{"compound": "monoclinic Ga3In3S2Te4", "space_group": "Cm, monoclinic", "method": "revTPSS", "calculated bandgap energy [eV]": 1.0}
{"compound": "Y4RhNi", "space_group": "C2/c", "method": "PET-OMat-S (machine-learned potential)", "formation energy [eV atom⁻¹]": -0.4}
{"compound": "hexagonal Bi3Sr5", "space_group": "P6_3/mcm, hexagonal", "system": "Ge-on-Bi substitution, 1 in 12", "method": "PBEsol", "mean density of states in a window of roughly ±0.4 eV centred on E_F [states/eV per atom]": 0.318}
{"compound": "Ba3SiO5", "space_group": "I4/mcm", "system": "Te substituting for Si, 1 in 4", "method": "evGW0@PBEsol", "calculated width of the largest electronic gap close to E_F [eV]": 4.105, "calculated energy separation between the highest filled and lowest empty states [eV]": 4.105}
{"compound": "monoclinic Bi2In3La", "space_group": "C2/c, monoclinic", "system": "(001)-oriented surface, 18.4 Å film", "method": "HSE06", "electron work function [eV]": 3.9}
{"compound": "orthorhombic Cd2S3Zn", "space_group": "Pmn2_1, orthorhombic", "system": "(100)-oriented surface, 8.0 Å film", "method": "HSE06", "mean NN distance [Å]": 2.393, "distance between the top and bottom atomic planes of the slab [Å]": 6.600, "shortest nearest-neighbor distance [Å]": 2.271}
{"compound": "hexagonal SnTi3", "system": "Ga-on-Sn substitution, 1 in 6", "method": "WC", "mean density of states in a window of roughly ±0.4 eV centred on E_F [states/eV per atom]": 1.208}
{"compound": "monoclinic AlN6Sc2Y3", "space_group": "C2/m, monoclinic", "system": "(010)-oriented surface, 14.7 Å film", "method": "PBEsol", "EA [eV]": 2.7}
{"compound": "orthorhombic Ga2O4Sn", "space_group": "Ama2, orthorhombic", "system": "N-on-O substitution (site 1 of 3), 1 in 24", "method": "HSE06", "calculated width of the largest electronic gap close to E_F [eV]": 2.596, "calculated energy separation between the highest filled and lowest empty states [eV]": 1.022, "M_tot per cell [μ_B]": 1, "max. atomic spin moment m_s [μ_B]": 0.403}
{"compound": "monoclinic Ag2BiSnTe4", "space_group": "P2/m, monoclinic", "system": "neutral antisite Ag on the Sn sublattice, 32-atom cell, from the pure elements", "method": "r2SCAN", "energy of formation [eV]": 0.9}
{"compound": "cubic NbTiZn4", "space_group": "F-43m, cubic", "system": "Ag-on-Zn substitution, 1 in 16", "method": "r2SCAN", "a [Å]": 7.094, "average distance from the impurity site to the 6 nearest atoms [Å]": 2.545, "volume change per atom [%]": 1.358}
{"compound": "cubic Al2CNb3", "space_group": "P4_132, cubic", "method": "LDA", "remark": "doubtful: it includes the strain energy of another functional's geometry", "formation energy [eV atom⁻¹]": -0.5}
{"compound": "KIrSe2", "space_group": "R-3m", "system": "(11-20) surface, 7.7 Å film", "method": "r2SCAN+SOC", "remark": "doubtful: it includes the strain energy of another functional's geometry", "γ_surf [J/m2]": 0.8}
{"compound": "orthorhombic Ru5Ta2V", "space_group": "Pbam, orthorhombic", "system": "(100)-oriented surface, 10.7 Å film", "method": "r2SCAN+SOC", "mean density of states in a window of roughly ±0.2 eV centred on E_F [states/eV per atom]": 0.677}
{"compound": "rhombohedral LiSe2Tb", "space_group": "R-3m, rhombohedral", "system": "(11-20)-oriented surface, 6.0 Å film", "method": "PBEsol", "max. atomic spin moment m_s [μ_B]": 5.904}
{"compound": "rhombohedral F6RaSn", "space_group": "R-3, rhombohedral", "system": "(11-20)-oriented surface, 3.8 Å film", "method": "HISS+SOC", "remark": "doubtful: it includes the strain energy of another functional's geometry", "γ_surf [J/m2]": 0.2}
{"compound": "CoNi4Cu3", "space_group": "P3m1", "system": "(11-20) surface, 4.9 Å film", "method": "PBEsol", "γ_surf [J/m2]": 2.4}
{"compound": "CaNiAl", "space_group": "Pbcm", "method": "HSE06", "calculated bandgap energy [eV]": 0.0}
{"compound": "cubic AlFe", "space_group": "Pm-3m, cubic", "system": "Nb-on-Fe substitution, 1 in 16", "method": "LDA", "remark": "doubtful: it includes the strain energy of another functional's geometry", "energy of substitution [eV]": 3.9}
{"compound": "monoclinic BiF8FeSb", "space_group": "Cm, monoclinic", "method": "PBEsol", "volume [Å3/atom]": 14}
{"compound": "B2 RuV", "space_group": "Pm-3m, cubic", "system": "Sn-on-vanadium substitution, 1 in 16", "method": "r2SCAN", "remark": "doubtful", "mean density of states in a window of roughly ±0.4 eV centred on E_F [states/eV per atom]": 1.408}
{"compound": "hexagonal GeIrTi", "space_group": "P-6m2, hexagonal", "method": "r2SCAN+D3(BJ)+SOC", "mean density of states in a window of roughly ±0.4 eV centred on E_F [states/eV per atom]": 0.598}
{"compound": "monoclinic SrZn3", "space_group": "C2/m, monoclinic", "method": "PBEsol", "remark": "doubtful: it relaxed to a cell whose proportions differ from the given one's by over 8%", "formation energy [eV atom⁻¹]": -0.2}
{"compound": "orthorhombic O8Ti3W", "space_group": "Pmm2, orthorhombic", "system": "neutral O monovacancy (site 1 of 6), 24-atom cell, from the pure elements", "method": "r2SCAN+rVV10", "remark": "doubtful: it includes the strain energy of another functional's geometry", "energy of formation [eV]": 3.6}